Simulation summary

Q: What does PET-OMAD-S+D3(BJ) (machine-learned potential) give for Cs4BaSrCd2As4 in I-42m?
A: The shear modulus (Hill average) is 10.60 GPa, the Young's modulus (Hill average) is 27.97 GPa, the highest zone-centre vibration of the computed cell is 198.7 cm⁻¹, the energy of mixing from Cs2SrCdAs2 and Cs2BaCdAs2 in the P-4m2 structure is 1.500 meV/atom, the Poisson's ratio (Hill average) is 0.319 and the longitudinal speed of sound in a polycrystal is 2.725 km/s.

Q: What does MACE-MPA-0 (machine-learned potential) give for ScLaO$_3$ in R3c?
A: The shear modulus (Hill average) is 67.72 GPa, the Young's modulus (Hill average) is 169.4 GPa, the Poisson's ratio (Hill average) is 0.251, the longitudinal speed of sound in a polycrystal is 6.001 km/s, the transverse speed of sound in a polycrystal is 3.462 km/s and the elastic Debye temperature is 479.1 K.

Q: What does PET-OMat-S (machine-learned potential) give for Ga$_3$AgPt$_2$Pd$_2$La$_2$ in I2$_1$2$_1$2$_1$?
A: The shear modulus (Hill average) is 17.40 GPa, the Young's modulus (Hill average) is 49.26 GPa, the highest zone-centre vibration of the computed cell is 235.4 cm⁻¹, the energy of mixing from La2Pd4AgGa3 and La2Pt4AgGa3 in the P-4m2 structure is -6.049 meV/atom, the Poisson's ratio (Hill average) is 0.415 and the longitudinal speed of sound in a polycrystal is 3.493 km/s.

Q: What does PET-OMat-S (machine-learned potential) give for Fe3Ni2Cu in C2?
A: The shear modulus (Hill average) is 59.99 GPa, the Young's modulus (Hill average) is 157.6 GPa, the highest zone-centre vibration of the computed cell is 281.5 cm⁻¹, the Poisson's ratio (Hill average) is 0.314, the longitudinal speed of sound in a polycrystal is 5.109 km/s and the transverse speed of sound in a polycrystal is 2.662 km/s.

Q: What does PBEsol give for half-Heusler LiMgBi in F-43m?
A: The shear modulus (Hill average) is 22.64 GPa, the Young's modulus (Hill average) is 55.58 GPa, the elastic constant C11 is 58.42 GPa, the elastic constant C12 is 21.82 GPa, the elastic constant C44 is 26.10 GPa and the Poisson's ratio (Hill average) is 0.228.

Q: What does PET-MAD-S 1.6+D3(BJ) (machine-learned potential) give for HgZn2CdS4 in Pm?
A: The shear modulus (Hill average) is 20.13 GPa, the Young's modulus (Hill average) is 54.79 GPa, the highest zone-centre vibration of the computed cell is 333.2 cm⁻¹, the energy of mixing from HgZn3S4 and HgCd3S4 in the Amm2 structure is 16.66 meV/atom, the Poisson's ratio (Hill average) is 0.361 and the longitudinal speed of sound in a polycrystal is 4.156 km/s.

Task: estimate the PET-OMAD-S (machine-learned potential) result for Au$_7$Sb$_3$ in C2/m.
Answer: shear modulus (Hill average) 14.88 GPa, Young's modulus (Hill average) 42.82 GPa and Poisson's ratio (Hill average) 0.439

Task: estimate the PBEsol result for SnHgS in P2$_1$/m.
Answer: shear modulus (Hill average) 7.84 GPa, Young's modulus (Hill average) 21.11 GPa, Poisson's ratio (Hill average) 0.346, longitudinal speed of sound in a polycrystal 2.111 km/s, transverse speed of sound in a polycrystal 1.024 km/s and elastic Debye temperature 115.7 K

Task: estimate the PET-OMat-S (machine-learned potential) result for IrCuS$_2$ in P2$_1$/m.
Answer: shear modulus (Hill average) 32.03 GPa, Young's modulus (Hill average) 86.53 GPa, Poisson's ratio (Hill average) 0.351, longitudinal speed of sound in a polycrystal 4.427 km/s, transverse speed of sound in a polycrystal 2.123 km/s and elastic Debye temperature 267.8 K

Task: estimate the EAM (force field) result for Cu$_4$Pt$_2$Co in Immm.
Answer: shear modulus (Hill average) 50.30 GPa, Young's modulus (Hill average) 137.3 GPa, Poisson's ratio (Hill average) 0.365, longitudinal speed of sound in a polycrystal 4.118 km/s, transverse speed of sound in a polycrystal 1.900 km/s and elastic Debye temperature 278.6 K

Q: What does PET-OMAD-S (machine-learned potential) give for MgSnPb$_2$TeS$_3$ in P$\bar{1}$?
A: The shear modulus (Hill average) is 23.98 GPa, the Young's modulus (Hill average) is 61.65 GPa, the highest zone-centre vibration of the computed cell is 257.5 cm⁻¹, the Poisson's ratio (Hill average) is 0.285, the longitudinal speed of sound in a polycrystal is 3.518 km/s and the transverse speed of sound in a polycrystal is 1.929 km/s.

Task: estimate the MACE-MPA-0 (machine-learned potential) result for TaPO5 in P4/nmm.
Answer: shear modulus (Hill average) 68.69 GPa, Young's modulus (Hill average) 173.3 GPa, elastic constant C11 311.2 GPa, elastic constant C12 53.42 GPa, elastic constant C13 59.81 GPa and elastic constant C33 165.1 GPa

Q: What does PBEsol give for CoV$_2$BaO$_8$ in P$\bar{3}$ (remark: doubtful)?
A: The shear modulus (Hill average) is 33.53 GPa, the Young's modulus (Hill average) is 76.40 GPa, the elastic constant C11 is 70.73 GPa, the elastic constant C12 is -3.00 GPa, the elastic constant C13 is 28.51 GPa and the elastic constant C33 is 84.88 GPa.

Q: What does MACE-MPA-0 (machine-learned potential) give for Al$_3$Ti$_3$Zr$_2$ in F222?
A: The shear modulus (Hill average) is 46.46 GPa, the Young's modulus (Hill average) is 122.5 GPa, the highest zone-centre vibration of the computed cell is 272.3 cm⁻¹, the energy of mixing from Ti5Al3 and Zr5Al3 in the Fmmm structure is 13.31 meV/atom, the Poisson's ratio (Hill average) is 0.318 and the longitudinal speed of sound in a polycrystal is 6.116 km/s.

Task: estimate the MACE-MPA-0 (machine-learned potential) result for Cu$_4$PdAg$_3$Hf$_4$ in I4mm.
Answer: shear modulus (Hill average) 42.69 GPa, Young's modulus (Hill average) 115.3 GPa, highest zone-centre vibration of the computed cell 158.9 cm⁻¹, energy of mixing from HfPdCu and HfAgCu in the P4/mmm structure -7.736 meV/atom, Poisson's ratio (Hill average) 0.350 and longitudinal speed of sound in a polycrystal 4.012 km/s

Q: What does PBEsol give for BaP$_3$ in C2/m?
A: The shear modulus (Hill average) is 25.28 GPa, the Young's modulus (Hill average) is 64.26 GPa, the Poisson's ratio (Hill average) is 0.271, the longitudinal speed of sound in a polycrystal is 4.477 km/s, the transverse speed of sound in a polycrystal is 2.509 km/s and the elastic Debye temperature is 289.0 K.